Calculated properties

CsCP [R3m]; LDA; E_f: 0.67 eV/atom
PbNbNO2 [I4cm]; vdW-DF3-opt1; cell volume per atom: 13.6 Å³ per atom
Bi2ScO4F [C2/m], lattice fixed to that of Bi2TlO4F; r²SCAN (remark: without LO-TO splitting); highest optical phonon frequency at Γ: 501 cm^-1
K3Na3H4F2 [Cm]; HSE (remark: doubtful: it includes the strain energy of another functional's geometry); mixing energy relative to K3H2F and Na3H2F in the P-3m1 structure: 49.47 meV per atom
BeMgZn2Te4 [P-42m]; HSE; calculated band-gap energy: 2.58 eV
Nowotny–Juza LiZnP, under an applied pressure of 3 GPa; ωB97X; calculated minimum direct band gap: 7.420 eV
Ba2AuAs [R3m]; GGA-PBEsol; Voigt–Reuss–Hill shear modulus: 12.98 GPa; Hill-averaged Young's modulus: 33.66 GPa; energy per atom referenced to the Fm-3m structure: 107.6 meV per atom; polycrystalline Poisson's ratio ν (Hill average): 0.297; isotropic aggregate VP: 2.681 km/s
CuZnScSe3 [Cm], lattice fixed to that of CuZnGaSe3; HISS; calculated minimum direct band gap: 2.507 eV
CuAl2-type Ta2Ni [I4/mcm], +2% biaxial strain in the (100) plane; HSE; density of states N(E) averaged over approximately EF ± 0.2 eV: 0.667 states/eV per atom; strain-induced change in total energy: 12.80 meV per atom; mean biaxial stress (tension positive): 6.505 GPa
Pb4ZnS3Se2 [I4mm]; GGA-PBEsol (remark: doubtful: the gap is so narrow that the bands may be inverted); mh* (harmonic average over directions): 0.735 m_0
Cu2O [Fd-3m]; HSE; calculated minimum direct band gap: 2.649 eV [observed: Cu2O (cuprite, Pn-3m): band gap = 2.0 eV]
BiAlS3 [P21/m]; GGA-PBEsol; εs: 27.5